Calculated properties

crystal	symmetry	system	functional	remark	result
single adatom of Ni at a step of type A (square microfacet) on Re(0001)	-	-	transition-state theory on RPBE with r2SCAN+rVV10's prefactor	the same calculation in r2SCAN+rVV10 missed its lab check on barriers	adatom jump rate per path on the terrace at 25 °C 3.7e+06 s⁻¹; adatom jump rate per path on the terrace at 100 °C 6e+07 s⁻¹; adatom jump rate per path on the terrace at 250 °C 1.4e+09 s⁻¹; adatom jump rate per path on the terrace at 400 °C 8.4e+09 s⁻¹
reaction Ru(acac)2(CO)2* → Ru(acac)2(CO)* + CO* on Al-terminated RuAl(100) precovered with 4.3 C2H5 per nm²	-	1.61 nm² cell, acac: acetylacetonate	rev-vdW-DF2	this method missed its lab check on clean surfaces' barriers; it binds differently on the clean surface	ETS(covered) − ETS(clean), both relative to the gas phase 2.78 eV
V_S + F near the interface of amorphous HfO2 on single-layer WS2	-	1.5 Å into the monolayer WS2 from interface 1	HISS	one site in one model; includes a wider rearrangement of the stack; its depth differs with its charge; not checked against measurements	energy required to remove the F atom to a free neutral atom at fixed defect charge -2 4.00 eV; energy released on binding a free F atom, Fermi level at the conduction band minimum of monolayer WS2 3.90 eV
a-Ta2O5 with OH coverage of 4.7 nm⁻²	-	Al atom (in C2H6AlO; bonded to O and C, and to 2 O of the surface) of the adsorbed product of the step O-AlEt2* + H2O → O-AlEt(OH)* + C2H6 (earlier: AlEt3 monomer binds at O-H and loses Et as C2H6), coverage 0.79 per nm²	r2SCAN on r2SCAN+rVV10 geometries	one small patch, and a learned potential made the glass; the surface is metastable, as it has a lower form; the product may have lower forms	ground-state partial charge on Al from Bader analysis 2.42 e; Bader charge on Al in the core-hole state, including the charge of the hole 2.75 e; gain in QTAIM electron population of the adsorbate due to the core hole (exaggerates the charge transfer) 0.25
substitutional fluorine impurity (F_O) in amorphous In-Ga-Zn-O of composition In:Ga:Zn = 1:3:2	-	at an O site originally bonded to Ga at 1.85 Å, Ga at 1.87 Å, Ga at 1.89 Å	r²SCAN	a learned potential made the glass; not checked against measurements; one site in one model; one of its charges may have a lower form; the ion has left its site, so it's more like an interstitial near a neutral vacancy	(+1/-1) charge transition level below the CBM -0.38 eV
Ga2O3 (amorphous)	-	Ga atom (bonded to 5 O; to 4 O without the defect; 3.53 Å from the defect) at interstitial H (charge -1; as H on metal; nearest metals Ga at 1.5 Å, Ga at 2.4 Å, Ga at 3.1 Å, Ga at 3.2 Å and Ga at 3.3 Å)	HSE06 on r2SCAN geometries	such values missed their lab check; a learned potential made the glass; usually not the lowest form at this charge	C_Q(⁷¹Ga) -15.0 MHz
amorphous SiO2 with 2.1 OSiMe3 and 2.1 OH per nm²	-	N atom (in C5H9N2, which has no bond to the surface; bonded to 3 C; one of 2 alike) of reacted 1,3-dimethylimidazol-2-ylidene (turned into C5H9N2 (with H from the slab, with no bond to the surface)), coverage 0.69 per nm²	HSE06 ΔSCF on r2SCAN+rVV10 geometries	its lab check passed, but had no case like this; one small patch, and a learned potential made the glass; the surface is metastable, as it has a lower form; other products may be lower	EB(N 1s) (adsorbate-free surface E_vac = 0, calibrated to one experimental line) 407.21 eV
V_O with added H near the a-La2O3/a-SiO2 interface	-	6.0 Å into the amorphous SiO2 from interface 1	HISS	one site in one model; shallow levels aren't counted; the passivant doesn't stay bonded at the defect; includes a wider rearrangement of the stack; its depth differs with its charge	lowest-formation-energy charge state with the Fermi level at the valence band edge of amorphous La2O3 3 e; equilibrium charge state at EF = EC in a-La2O3 -1 e
o-hafnium oxide	Pca21	Si-vacancy pair (Si_Hf–V_O), charge -3, spin 1/2, on the O site with 3 Hf at a mean 2.10 Å, about C1 symmetry, nucleus: Hf with 7 O at 2.06 to 2.26 Å, 5.48 Å from the atom with the most spin	HSE06	hardly checked against measurements for such a metal; the electron may be partly the host's own; the orbital term is left out, and may be large; the isotropic part lacks core polarization	¹⁷⁷Hf A-tensor eigenvalue of smallest magnitude 19.2 MHz; intermediate-magnitude principal value of the ¹⁷⁷Hf hyperfine tensor 19.9 MHz; ¹⁷⁷Hf A-tensor eigenvalue of largest magnitude 21.6 MHz
single O atom on CoAl(110) (Al/Co termination) with 6.6 preadsorbed CO per nm²	-	0.91 nm² cell	RPBE//rev-vdW-DF2	the same calculation in rev-vdW-DF2 missed its lab check on clean surfaces	ΔE_form (ref. H2O(g) and H2(g)) -0.63 eV; change in E_ads with respect to the pristine surface (positive = less strongly bound) -0.32 eV
wurtzite aluminum nitride	P63mc	Mg-Mg pair (Mg_Al–Mg_Al), charge -1, spin 1/2, about Cs symmetry, nucleus: Mg with 4 N at 1.99 to 2.14 Å, part of the defect, 2.14 Å from the atom with the most spin	HSE06	the isotropic part lacks core polarization	²⁵Mg HFC principal component Aii (smallest in magnitude) 1.41 MHz; ²⁵Mg principal hyperfine coupling constant of intermediate magnitude 6.73 MHz; ²⁵Mg principal hyperfine coupling constant of largest magnitude 6.78 MHz
InGaZnO4	P2/m	W on In's site next to a vacancy of Zn, Ga and Zn ordered in rows, charge 0, spin 1/2, on the In site with 6 O at a mean 2.19 Å, about C1 symmetry, nucleus: In with 6 O at 2.14 to 2.24 Å, 3.34 Å from the atom with the most spin	HSE06	sensitive to the k-mesh	indium-115 quadrupole coupling constant eQV_zz/h 197 MHz; quadrupole asymmetry parameter 0.45; integrated spin magnetization in the atom's Voronoi volume 0.011 electrons; s-orbital spin population in the atom's PAW sphere 0.010 electrons; local p-channel spin population (PAW-sphere projection) 0.004 electrons
the gas-phase dissociation Nb(SiMe3)F4 → Nb(SiMe3)F3 + F	-	-	B2GP-PLYP-D3(BJ)//ωB97X-D3(BJ)	not checked against measurements	bond strength (BDE, 0 K) 5.39 eV
β-Si3N4(10-10) surface, modified from bare by replacing 2 N with 3 O (3.0 nm⁻²)	-	recoil ejection of SiO from the surface, kick along the outward normal to the group SiO as a whole with ligands that it shared with its neighbours, which has 2 Si-N, 1 Si-O and 1 O-Si bonds to the surface and whose Si lies 0.88 Å below the highest atom, 1.32 nm² cell at 0 K, one trajectory after a recoil of 13.9 eV, the departing fragment being the kicked atoms with any ligands that hung on them, less any that have broken away	r2SCAN molecular dynamics	-	fragment rise at 118.66 fs 3.54 Å
the gas-phase dissociative ionization e⁻ + NbF5(AsH3) → NbF4(AsH3)⁺ + F + 2 e⁻	-	-	CCSD(T)//ωB97X-D3(BJ)	not checked against measurements	thermodynamic threshold (T = 0 K) 12.70 eV
amorphous In-Zn-O with In:Zn = 1:1	-	Zn atom (bonded to 4 O; 3.07 Å from the defect) at an O vacancy holding one H (charge +1; as H on metal; the missing O was bonded to 1 In and 3 Zn; nearest metals Zn at 2.0 Å, In at 2.2 Å, Zn at 2.3 Å, In at 3.0 Å and Zn at 3.1 Å)	LAK on r2SCAN geometries	such values missed their lab check; a learned potential made the glass; includes a lasting rearrangement of the glass	⁶⁷Zn C_Q -20.8 MHz
ZB indium phosphide	-	P-P pair (P_In–P_In), charge +2, Cs symmetry, local vibrational mode: the 10th highest of 12 found about its light atoms, in a phonon gap	r²SCAN	the defect has a further local mode, which wasn't calculated; further local modes may be missing; may depend on the cell's size and k-points	E_kin(atom)/E_kin(mode) for one P at 2.29 Å from the defect P 0.02; mode localisation by kinetic energy fraction on the more weakly participating of 2 P neighbours 2.28 Å from the defect's P 0.02
bixbyite indium oxide	Ia-3	Ir dopant on an In site, charge +3, spin 3/2, on the In site with 6 O at a mean 2.18 Å, about S6 symmetry, nucleus: In with 6 O at 2.09 to 2.38 Å, 3.4 Å from the atom with the most spin, mean of 6 alike	HSE06	the sign means little, as η is near 1	indium-115 quadrupole coupling constant eQV_zz/h 207 MHz; quadrupole asymmetry parameter 0.93
(110) surface of tantalum carrying 0.8 F per nm² on the terrace	-	etch step *TaF3 + *F → TaF4(g) (the Ta is an adatom, and takes F from the terrace), 1.23 nm² cell	RPBE//r2SCAN+rVV10	not checked against measurements; a higher saddle may lie on the way; its electronic state is in doubt	energy barrier 0.48 eV
alpha-Al2O3	R-3c	Na on Al's site, charge +1, spin 3/2, about C3 symmetry, nucleus: Na with 6 O at 2.12 to 2.23 Å, part of the defect, 2.12 Å from the atom with the most spin	HSE06	the ground state is unsure	²³Na quadrupolar coupling constant CQ 1.30 MHz; quadrupole asymmetry parameter 0.00; integrated spin magnetization in the atom's Voronoi volume 0.041 electrons; s-orbital spin population in the atom's PAW sphere 0.005 electrons; local p-channel spin population (PAW-sphere projection) 0.014 electrons
antipolar orthorhombic HfO2 (Pbca) with 3.12% of the cations replaced by Al and 1.56% of the anions by H	-	stress-free, one quasi-random Hf31AlO63H cell	HSE06 on r2SCAN+rVV10 geometries	not checked against measurements	energy relative to the polar orthorhombic Pca2_1 phase -4.4 meV per formula unit
antiparallel-stacked CaI2 bilayer in the AbC AcB configuration	-	sites lettered from the bottom, anions in capitals	HSE06 on r2SCAN+rVV10 geometries	not checked against measurements	calculated band gap 4.9 eV
baddeleyite (zirconia)	-	Pd dopant on a Zr site, net spin 1 μB at charge -1 and 0 μB at charge -2, in a metastable form at charge -1	DD-r2SCAN	such values missed their lab check	vertical transition energy for radiative electron capture, initial charge state -1 2.23 eV; vertical photoionization energy for electron emission from charge state -2 4.69 eV
interstitial O near the a-HfO2/a-In2O3 interface	-	0.0 Å into the amorphous HfO2 from interface 1, bonded to 1 Hf + 2 O at charge +2, bonded to 2 Hf + 1 In at charge -2	r²SCAN	one site in one model; a metastable level in HSE06; not converged with the cell's size; the same calculation in HSE06 missed its lab check	Et − Ev (-1/-2), a-In2O3 0.69 eV